Computed values

RPBE on r²SCAN+rVV10 geometries run on one Ga atom on defect-free freestanding single-layer 1T-PtS₂ (remark: not checked against measurements; a trap on the path costs more to leave) finished: through-sheet diffusion barrier from where the atom lands = 2.80 eV
rev-vdW-DF2 on r²SCAN+rVV10 geometries run on one Ta atom on defect-free freestanding single-layer 1T-PtS₂ (remark: not checked against measurements) finished: through-sheet diffusion barrier from where the atom lands = 2.75 eV